r2SCAN + spin-orbit coupling + Boltzmann transport with a constant mean free path predicts that BaIr2P2 (barium iridium phosphide) [I4/mmm, No. 139] (r²SCAN geometry) (remark: the same calculation in r2SCAN missed its lab check; a component's sign depends on the scattering that is assumed) has a weak-field ordinary Hall coefficient at 295 K with the magnetic field along the a axis of -0.080 ×10⁻¹⁰ m³/C, a 295 K low-field ordinary Hall coefficient (B along c, electrons negative, holes positive) of 0.250 ×10⁻¹⁰ m³/C and an ordinary ⟨RH⟩ (295 K, B → 0, orientation average) of 0.030 ×10⁻¹⁰ m³/C.
r2SCAN + spin-orbit coupling + Boltzmann transport with a constant relaxation time gives intermetallic NiBi3 [Pnma, No. 62] (r2SCAN-optimized geometry with lattice parameters b < a < c) (remark: the same calculation in r2SCAN missed its lab check on Hall coefficients for a constant mean free path; without dispersion, so weakly bound layers or chains may lie too far apart; a component's sign depends on the scattering that is assumed; so anisotropic that a polycrystal's value can lie far from the mean) a weak-field ordinary Hall coefficient at 295 K with the magnetic field along the a axis of 2.30 ×10⁻¹⁰ m³/C, an ordinary Hall coefficient for B ∥ b and ωcτ ≪ 1 at 295 K (RH < 0 for electrons) of -17.5 ×10⁻¹⁰ m³/C, a 295 K low-field ordinary Hall coefficient (B along c, electrons negative, holes positive) of 4.56 ×10⁻¹⁰ m³/C and an ordinary ⟨RH⟩ (295 K, B → 0, orientation average) of -3.54 ×10⁻¹⁰ m³/C.
r2SCAN + spin-orbit coupling + Boltzmann transport with a constant relaxation time gives AuAl [P21/m] (r2SCAN structure, axes b < a < c) (remark: the same calculation in r2SCAN missed its lab check on Hall coefficients for a constant mean free path; a component's sign depends on the scattering that is assumed; so anisotropic that a polycrystal's value can lie far from the mean) an ordinary ⟨RH⟩ (295 K, B → 0, orientation average) of -0.081 ×10⁻¹⁰ m³/C.
PBEsol + Boltzmann transport with a constant mean free path gives SrPtAs [P63/mmc] (r2SCAN structure) (remark: the same calculation in r2SCAN missed its lab check; so anisotropic that a polycrystal's value can lie far from the mean) a weak-field ordinary Hall coefficient at 295 K with the magnetic field along the a axis of 4.69 ×10⁻¹⁰ m³/C, a 295 K low-field ordinary Hall coefficient (B along c, electrons negative, holes positive) of 4.86 ×10⁻¹⁰ m³/C and an ordinary ⟨RH⟩ (295 K, B → 0, orientation average) of 4.75 ×10⁻¹⁰ m³/C.
HSE06 + Boltzmann transport with a constant mean free path gives Sc5Ge3 (scandium germanide) [P6_3/mcm, No. 193] (r²SCAN geometry) (remark: the same calculation in r2SCAN missed its lab check) a weak-field ordinary Hall coefficient at 295 K with the magnetic field along the a axis of -4.53 ×10⁻¹⁰ m³/C, a 295 K low-field ordinary Hall coefficient (B along c, electrons negative, holes positive) of -7.05 ×10⁻¹⁰ m³/C and an ordinary ⟨RH⟩ (295 K, B → 0, orientation average) of -5.37 ×10⁻¹⁰ m³/C.
r2SCAN + Boltzmann transport with a constant relaxation time gives Ni2TiIn [Fm-3m] (r2SCAN structure) (remark: this method missed its lab check on Hall coefficients for a constant mean free path; the lattice has imaginary phonons at 295 K in one or more functionals; the mean Hall coefficient's sign depends on the scattering that is assumed) a weak-field ordinary Hall coefficient at 295 K of 0.419 ×10⁻¹⁰ m³/C.
LAK + Boltzmann transport with a constant relaxation time predicts that δ-Ga3Ni5 (after r2SCAN structural relaxation, unit cell with c < a < b) (remark: the same calculation in r2SCAN missed its lab check on Hall coefficients for a constant mean free path; a component's sign depends on the scattering that is assumed) has a weak-field ordinary Hall coefficient at 295 K with the magnetic field along the a axis of -0.392 ×10⁻¹⁰ m³/C, an ordinary Hall coefficient for B ∥ b and ωcτ ≪ 1 at 295 K (RH < 0 for electrons) of -2.54 ×10⁻¹⁰ m³/C, a 295 K low-field ordinary Hall coefficient (B along c, electrons negative, holes positive) of 1.12 ×10⁻¹⁰ m³/C and an ordinary ⟨RH⟩ (295 K, B → 0, orientation average) of -0.603 ×10⁻¹⁰ m³/C.
LAK + Boltzmann transport with a constant mean free path gives intermetallic Al2NiSc [Cmcm, No. 63] (relaxed using the r2SCAN functional, a the shortest axis and b the longest) (remark: the same calculation in r2SCAN missed its lab check; a component's sign depends on the scattering that is assumed; so anisotropic that a polycrystal's value can lie far from the mean) a weak-field ordinary Hall coefficient at 295 K with the magnetic field along the a axis of 1.30 ×10⁻¹⁰ m³/C, an ordinary Hall coefficient for B ∥ b and ωcτ ≪ 1 at 295 K (RH < 0 for electrons) of 3.97 ×10⁻¹⁰ m³/C, a 295 K low-field ordinary Hall coefficient (B along c, electrons negative, holes positive) of 1.41 ×10⁻¹⁰ m³/C and an ordinary ⟨RH⟩ (295 K, B → 0, orientation average) of 2.22 ×10⁻¹⁰ m³/C.
r2SCAN + Boltzmann transport with a constant mean free path predicts that intermetallic Na2HgPb [Cmcm, No. 63] (crystal structure from r²SCAN, lattice constants ordered c < b < a) (remark: this method missed its lab check; a component's sign depends on the scattering that is assumed; so anisotropic that a polycrystal's value can lie far from the mean) has a weak-field ordinary Hall coefficient at 295 K with the magnetic field along the a axis of 13.7 ×10⁻¹⁰ m³/C, an ordinary Hall coefficient for B ∥ b and ωcτ ≪ 1 at 295 K (RH < 0 for electrons) of 74.6 ×10⁻¹⁰ m³/C, a 295 K low-field ordinary Hall coefficient (B along c, electrons negative, holes positive) of 68.0 ×10⁻¹⁰ m³/C and an ordinary ⟨RH⟩ (295 K, B → 0, orientation average) of 52.1 ×10⁻¹⁰ m³/C.
r2SCAN + Boltzmann transport with a constant relaxation time predicts that RuSb (ruthenium antimonide) [Pnma, No. 62] (r2SCAN-optimized geometry with lattice parameters b < a < c) (remark: this method missed its lab check on Hall coefficients for a constant mean free path; a component's sign depends on the scattering that is assumed) has a weak-field ordinary Hall coefficient at 295 K with the magnetic field along the a axis of 2.15 ×10⁻¹⁰ m³/C, an ordinary Hall coefficient for B ∥ b and ωcτ ≪ 1 at 295 K (RH < 0 for electrons) of -3.20 ×10⁻¹⁰ m³/C, a 295 K low-field ordinary Hall coefficient (B along c, electrons negative, holes positive) of 0.908 ×10⁻¹⁰ m³/C and an ordinary ⟨RH⟩ (295 K, B → 0, orientation average) of -0.044 ×10⁻¹⁰ m³/C.
r2SCAN + Boltzmann transport with a constant relaxation time gives Pt5TlSi (platinum thallium silicide) [P4/mmm, No. 123] (r²SCAN geometry) (remark: this method missed its lab check on Hall coefficients for a constant mean free path) a weak-field ordinary Hall coefficient at 295 K with the magnetic field along the a axis of 5.25 ×10⁻¹⁰ m³/C, a 295 K low-field ordinary Hall coefficient (B along c, electrons negative, holes positive) of 2.10 ×10⁻¹⁰ m³/C and an ordinary ⟨RH⟩ (295 K, B → 0, orientation average) of 4.20 ×10⁻¹⁰ m³/C.
PBEsol + Boltzmann transport with a constant mean free path gives WP2 [Cmc21] (r2SCAN structure, axes a < c < b) (remark: the same calculation in r2SCAN missed its lab check; a component's sign depends on the scattering that is assumed; so anisotropic that a polycrystal's value can lie far from the mean) a weak-field ordinary Hall coefficient at 295 K with the magnetic field along the a axis of -5.81 ×10⁻¹⁰ m³/C, an ordinary Hall coefficient for B ∥ b and ωcτ ≪ 1 at 295 K (RH < 0 for electrons) of 3.64 ×10⁻¹⁰ m³/C, a 295 K low-field ordinary Hall coefficient (B along c, electrons negative, holes positive) of -17.6 ×10⁻¹⁰ m³/C and an ordinary ⟨RH⟩ (295 K, B → 0, orientation average) of -6.59 ×10⁻¹⁰ m³/C.
PBEsol + Boltzmann transport with a constant relaxation time gives V5Si3 (pentavanadium trisilicide) [I4/mcm, No. 140] (r²SCAN geometry) (remark: the same calculation in r2SCAN missed its lab check on Hall coefficients for a constant mean free path; the mean Hall coefficient's sign depends on the scattering that is assumed) a weak-field ordinary Hall coefficient at 295 K with the magnetic field along the a axis of -1.03 ×10⁻¹⁰ m³/C, a 295 K low-field ordinary Hall coefficient (B along c, electrons negative, holes positive) of -2.52 ×10⁻¹⁰ m³/C and an ordinary ⟨RH⟩ (295 K, B → 0, orientation average) of -1.53 ×10⁻¹⁰ m³/C.
PBEsol + Boltzmann transport with a constant relaxation time predicts that SnNb3S6 [P63/mcm] (r2SCAN structure) (remark: the same calculation in r2SCAN missed its lab check on Hall coefficients for a constant mean free path; so anisotropic that a polycrystal's value can lie far from the mean) has a weak-field ordinary Hall coefficient at 295 K with the magnetic field along the a axis of 8.61 ×10⁻¹⁰ m³/C, a 295 K low-field ordinary Hall coefficient (B along c, electrons negative, holes positive) of 14.0 ×10⁻¹⁰ m³/C and an ordinary ⟨RH⟩ (295 K, B → 0, orientation average) of 10.4 ×10⁻¹⁰ m³/C.
LAK + Boltzmann transport with a constant mean free path predicts that YNi4Si [Cmmm] (r2SCAN structure, axes c < a < b) (remark: the same calculation in r2SCAN missed its lab check) has a weak-field ordinary Hall coefficient at 295 K with the magnetic field along the a axis of 0.890 ×10⁻¹⁰ m³/C, an ordinary Hall coefficient for B ∥ b and ωcτ ≪ 1 at 295 K (RH < 0 for electrons) of 0.379 ×10⁻¹⁰ m³/C, a 295 K low-field ordinary Hall coefficient (B along c, electrons negative, holes positive) of -0.526 ×10⁻¹⁰ m³/C and an ordinary ⟨RH⟩ (295 K, B → 0, orientation average) of 0.248 ×10⁻¹⁰ m³/C.
PBEsol + Boltzmann transport with a constant mean free path predicts that intermetallic LuAl [Pbcm, No. 57] (after r2SCAN structural relaxation, unit cell with c < a < b) (remark: the same calculation in r2SCAN missed its lab check; the mean Hall coefficient's sign depends on the scattering that is assumed) has a weak-field ordinary Hall coefficient at 295 K with the magnetic field along the a axis of -1.61 ×10⁻¹⁰ m³/C, an ordinary Hall coefficient for B ∥ b and ωcτ ≪ 1 at 295 K (RH < 0 for electrons) of -0.605 ×10⁻¹⁰ m³/C, a 295 K low-field ordinary Hall coefficient (B along c, electrons negative, holes positive) of 1.61 ×10⁻¹⁰ m³/C and an ordinary ⟨RH⟩ (295 K, B → 0, orientation average) of -0.202 ×10⁻¹⁰ m³/C.
HSE06 + Boltzmann transport with a constant relaxation time gives intermetallic AuPb3 [I-42m, No. 121] (r²SCAN geometry) (remark: the same calculation in r2SCAN missed its lab check on Hall coefficients for a constant mean free path; a component's sign depends on the scattering that is assumed) a weak-field ordinary Hall coefficient at 295 K with the magnetic field along the a axis of 2.35 ×10⁻¹⁰ m³/C, a 295 K low-field ordinary Hall coefficient (B along c, electrons negative, holes positive) of 2.12 ×10⁻¹⁰ m³/C and an ordinary ⟨RH⟩ (295 K, B → 0, orientation average) of 2.28 ×10⁻¹⁰ m³/C.
HSE06 + Boltzmann transport with a constant relaxation time gives intermetallic CaPdCd2 [Pnma, No. 62] (after r2SCAN structural relaxation, unit cell with c < a < b) (remark: the same calculation in r2SCAN missed its lab check on Hall coefficients for a constant mean free path; the mean Hall coefficient's sign depends on the scattering that is assumed) a weak-field ordinary Hall coefficient at 295 K with the magnetic field along the a axis of -3.18 ×10⁻¹⁰ m³/C, an ordinary Hall coefficient for B ∥ b and ωcτ ≪ 1 at 295 K (RH < 0 for electrons) of -0.991 ×10⁻¹⁰ m³/C, a 295 K low-field ordinary Hall coefficient (B along c, electrons negative, holes positive) of 1.93 ×10⁻¹⁰ m³/C and an ordinary ⟨RH⟩ (295 K, B → 0, orientation average) of -0.747 ×10⁻¹⁰ m³/C.
PBEsol + Boltzmann transport with a constant relaxation time predicts that D0a MoNi3 (relaxed using the r2SCAN functional, a the shortest axis and b the longest) (remark: the same calculation in r2SCAN missed its lab check on Hall coefficients for a constant mean free path; a component's sign depends on the scattering that is assumed; so anisotropic that a polycrystal's value can lie far from the mean) has a weak-field ordinary Hall coefficient at 295 K with the magnetic field along the a axis of 3.12 ×10⁻¹⁰ m³/C, an ordinary Hall coefficient for B ∥ b and ωcτ ≪ 1 at 295 K (RH < 0 for electrons) of 1.75 ×10⁻¹⁰ m³/C, a 295 K low-field ordinary Hall coefficient (B along c, electrons negative, holes positive) of 0.784 ×10⁻¹⁰ m³/C and an ordinary ⟨RH⟩ (295 K, B → 0, orientation average) of 1.88 ×10⁻¹⁰ m³/C.
r2SCAN + spin-orbit coupling + Boltzmann transport with a constant relaxation time predicts that La2Rh3Si5 (lanthanum rhodium silicide) [Ibam, No. 72] (after r2SCAN structural relaxation, unit cell with c < a < b) (remark: the same calculation in r2SCAN missed its lab check on Hall coefficients for a constant mean free path) has a weak-field ordinary Hall coefficient at 295 K with the magnetic field along the a axis of -1.05 ×10⁻¹⁰ m³/C, an ordinary Hall coefficient for B ∥ b and ωcτ ≪ 1 at 295 K (RH < 0 for electrons) of -3.60 ×10⁻¹⁰ m³/C, a 295 K low-field ordinary Hall coefficient (B along c, electrons negative, holes positive) of -0.616 ×10⁻¹⁰ m³/C and an ordinary ⟨RH⟩ (295 K, B → 0, orientation average) of -1.76 ×10⁻¹⁰ m³/C.
PBEsol + Boltzmann transport with a constant relaxation time predicts that Pd5CdSe [P4/mmm] (r2SCAN structure) (remark: the same calculation in r2SCAN missed its lab check on Hall coefficients for a constant mean free path; a component's sign depends on the scattering that is assumed) has a weak-field ordinary Hall coefficient at 295 K with the magnetic field along the a axis of 7.55 ×10⁻¹⁰ m³/C, a 295 K low-field ordinary Hall coefficient (B along c, electrons negative, holes positive) of 1.64 ×10⁻¹⁰ m³/C and an ordinary ⟨RH⟩ (295 K, B → 0, orientation average) of 5.58 ×10⁻¹⁰ m³/C.
r2SCAN + spin-orbit coupling + Boltzmann transport with a constant mean free path predicts that Ca2InN (calcium indium nitride) [Cmcm, No. 63] (relaxed using the r2SCAN functional, a the shortest axis and b the longest) (remark: the same calculation in r2SCAN missed its lab check; so anisotropic that a polycrystal's value can lie far from the mean; numerically unsure, as it hardly conducts in one direction) has a weak-field ordinary Hall coefficient at 295 K with the magnetic field along the a axis of 12.5 ×10⁻¹⁰ m³/C, an ordinary Hall coefficient for B ∥ b and ωcτ ≪ 1 at 295 K (RH < 0 for electrons) of 12.1 ×10⁻¹⁰ m³/C, a 295 K low-field ordinary Hall coefficient (B along c, electrons negative, holes positive) of 10.7 ×10⁻¹⁰ m³/C and an ordinary ⟨RH⟩ (295 K, B → 0, orientation average) of 11.8 ×10⁻¹⁰ m³/C.
r2SCAN + Boltzmann transport with a constant relaxation time gives La4Pb3 [I-43d] (r2SCAN structure) (remark: this method missed its lab check on Hall coefficients for a constant mean free path; its Fermi surface is small, so slight doping could change this greatly; it has a gap, or nearly one, in some functional, so may be no metal; the mean Hall coefficient's sign depends on the scattering that is assumed) a weak-field ordinary Hall coefficient at 295 K of 560 ×10⁻¹⁰ m³/C.
r2SCAN + Boltzmann transport with a constant relaxation time predicts that TlS (thallium monosulfide) [R-3m, No. 166] (r²SCAN geometry) (remark: this method missed its lab check on Hall coefficients for a constant mean free path; without dispersion, so weakly bound layers or chains may lie too far apart; its Fermi surface is small, so slight doping could change this greatly; it has a gap, or nearly one, in some functional, so may be no metal; so anisotropic that a polycrystal's value can lie far from the mean) has a weak-field ordinary Hall coefficient at 295 K with the magnetic field along the a axis of -423 ×10⁻¹⁰ m³/C, a 295 K low-field ordinary Hall coefficient (B along c, electrons negative, holes positive) of -605 ×10⁻¹⁰ m³/C and an ordinary ⟨RH⟩ (295 K, B → 0, orientation average) of -484 ×10⁻¹⁰ m³/C.